| Crystal | Space group | Method | Remark | Result |
|---|---|---|---|---|
| LaMgGe2 | I4_1/amd, No. 141 | r²SCAN | - | states at the Fermi level per eV per atom of its element (La 5d) 0.33; states at the Fermi level per eV per atom of its element (La 4f) 0.096; states at the Fermi level per eV per atom of its element (Ge 4s) 0.029; states at the Fermi level per eV per atom of its element (Ge 4p) 0.18 |
| TlCu2HgBr6 | R-3, No. 148 | r2SCAN+rVV10 | - | nearest neighbours (Cu–Br) 2.33 Å; nearest neighbours (Hg–Br) 2.80 Å; nearest neighbours (Tl–Br) 3.07 Å |
| Cr3NiB6 | Amm2, No. 38 | r²SCAN | - | states at the Fermi level per eV per atom of its element (Cr 3d) 0.97; states at the Fermi level per eV per atom of its element (Ni 3d) 0.44; states at the Fermi level per eV per atom of its element (B 2p) 0.084 |
| Ba2Ga5Sn3 | P-4m2 | r²SCAN | - | permittivity at 633 nm (ε1) 1.3; permittivity at 633 nm (ε2) 32 |
| SrHgSn | P63mc | r²SCAN | metallic, and in good metals electrons carry most of the heat | electronic thermal conductivity by Wiedemann Franz at 300 K (PBEsol + spin-orbit coupling) 10 W/(m K); bulk over shear modulus 1.61; longitudinal sound speed 2.96 km/s; transverse sound speed 1.73 km/s; mean sound speed 1.92 km/s; Debye temperature 185 K; minimum lattice thermal conductivity 0.38 W/(m K) |
| RbLiLa2S4 | Cmcm, No. 63 | r2SCAN+rVV10 | - | electron mass (along a) 0.43 m_e; electron mass (along b) 0.90 m_e; electron mass (along c) 2.2 m_e |
| La2MnTaN5 | Cmc2_1, No. 36 | r²SCAN | - | states at Fermi level with spin-orbit coupling 0.10 per eV per atom; cohesive energy with spin-orbit coupling 5.96 eV/atom |
| Cs2Sc2PaS6 | C2/m | r2SCAN+rVV10 | - | magnetisation 0.037 T |
| RhP3O9 | P-1 | r²SCAN | - | mean Bader charge (Rh) 1.58 e; mean Bader charge (P) 3.88 e; mean Bader charge (O) -1.47 e |
| V2Cr2Al | R-3m, No. 166 | r²SCAN | - | elastic constant (C11) 207 GPa; elastic constant (C12) 52.0 GPa; elastic constant (C13) 40.8 GPa; elastic constant (C33) 210 GPa; elastic constant (C44) 66.8 GPa; elastic constant (C14) -1.3 GPa |
| ScSi4B18C | C2/m, No. 12 | r²SCAN | - | nearest neighbours (B–C) 1.65 Å; nearest neighbours (B–B) 1.70 Å; nearest neighbours (Si–B) 1.99 Å; nearest neighbours (Si–Si) 2.31 Å; nearest neighbours (Sc–B) 2.70 Å |
| NiPt2Sn4 | R-3m, No. 166 | r²SCAN | - | width of hyperbolic range 0.00 eV; mean interband ε2 from 800 to 2500 nm 27 |
| ScAu5 | Cmmm, No. 65 | r²SCAN | - | formation energy -0.41 eV per atom |
| Zn2Mn(PO4)2 | P21/c | r2SCAN+U | - | electron mass (at 11° from a) 0.46 m_e; electron mass (along b) 0.47 m_e; electron mass (at 11° from the normal to the ab plane) 0.50 m_e |
| Ba4ZnIn3 | P4/mmm, No. 123 | r²SCAN | - | formation energy -0.43 eV per atom |
| RaBe2P2 | I4/mmm | r²SCAN | - | computed least direct gap 0.87 eV; computed band gap with spin-orbit coupling 0.64 eV |
| NaBeAsO4 | I-4, No. 82 | r²SCAN | - | bulk modulus 66 GPa |
| YCo2NiB | P4/mmm, No. 123 | r²SCAN | - | states at the Fermi level 0.16 per eV per atom |
| LaY2AlC | P4/mmm, No. 123 | r²SCAN | - | wavelength (dip in reflectance) 400 nm; reflectance (dip in reflectance) 43 % |
| Rh6AuZn5 | Immm, No. 71 | r²SCAN | - | states at Fermi level with spin-orbit coupling 0.77 per eV per atom |
| CsCmMo2O8 | Pccm | HSE | - | computed least direct gap 4.95 eV; computed band gap with spin-orbit coupling 4.29 eV |
| Mg11Au4In9 | Cmmm, No. 65 | r²SCAN | - | mean Bader charge (Mg) 1.54 e; mean Bader charge (Au) -1.98 e; mean Bader charge (In) -1.00 e |
| NbRuPdPt | Pmmm | r²SCAN | - | mean interband ε2 from 800 to 2500 nm 45 |
| TlHgO(PO4) | C2/c, No. 15 | r²SCAN | - | volume 13.9 Å³ per atom |
| PmAlH6 | R-3m, No. 166 | r²SCAN | - | volume 9.0 Å³ per atom |
| Sc2RuAl | P4/mmm, No. 123 | r²SCAN | - | field gradient Vzz (Sc) 0.40 ×10²¹ V/m²; field gradient's asymmetry (Sc) 0.00; quadrupole coupling size (Sc) 2.12 MHz; highest NQR line (Sc) 0.455 MHz; field gradient Vzz (Ru) 4.06 ×10²¹ V/m²; field gradient's asymmetry (Ru) 0.00 |
| Cu2Si2As3P | C2 | r²SCAN | - | field gradient Vzz (Cu) -2.13 ×10²¹ V/m²; field gradient's asymmetry (Cu) 0.51; quadrupole coupling size (Cu) 11.3 MHz; highest NQR line (Cu) 5.91 MHz; field gradient Vzz (Si) -0.57 ×10²¹ V/m²; field gradient's asymmetry (Si) 0.55 |
| Mg4NiGa | C2/c | r²SCAN | - | interband ε2 (0.5 eV) 114; interband ε2 (0.75 eV) 82; interband ε2 (1 eV) 60; interband ε2 (1.25 eV) 40; interband ε2 (1.5 eV) 29; interband ε2 (2 eV) 21 |
| CsBaSb | P4/nmm | r2SCAN+rVV10 | - | computed least direct gap with spin-orbit coupling 1.36 eV |
| Na3AgH4 | Pmn21 | r²SCAN | - | electrons per atom (filled shells, Ag 4d) 9.8; band centre from the valence band top (filled shells, Ag 4d) -3.35 eV; electrons per atom (filled shells, H 1s) 1.5; band centre from the valence band top (filled shells, H 1s) -2.49 eV |
| NH4Ti(C2O4)2·2H2O | P6_422, No. 181 | r2SCAN+U+rVV10 | - | bulk over shear modulus 3.82; longitudinal sound speed 5.95 km/s; transverse sound speed 2.62 km/s; mean sound speed 2.96 km/s; Debye temperature 405 K; minimum lattice thermal conductivity 1.3 W/(m K) |
| Cs2CuCmBr6 | Fm-3m, No. 225 | r2SCAN+rVV10 | - | energy above hull 29 meV/atom; cohesive energy 3.60 eV/atom; density 5.31 g/cm³; net moment 0.00 μB per formula unit; formation energy with spin-orbit coupling -1.717 eV/atom |